## m-ZrO2 (111) slab in vacuum (P21/c, 6 cation layers), bare, doped with 1 Al for Zr and 1 interstitial H per 49 Å² cell, dopants in the middle layers
one-shot HSE06 on r²SCAN+rVV10 orbitals and geometries results
remark: not checked against measurements
reaction energy for Al doping that consumes corundum and H2O and yields monoclinic ZrO2: 1.163 eV per Al

## Pca2_1 HfO2 (111) slab in vacuum (6 cation layers), P ∥ c, 1 × (OH⁻ at +P, H⁺ at −P), 2 Al_Hf + 1 V_O per 45 Å² cell, dopants in the −P surface cation layer
PBEsol on r²SCAN+rVV10 geometries results
remark: not checked against measurements; includes a lasting rearrangement of the host
solution energy relative to corundum and monoclinic HfO2: 0.624 eV per Al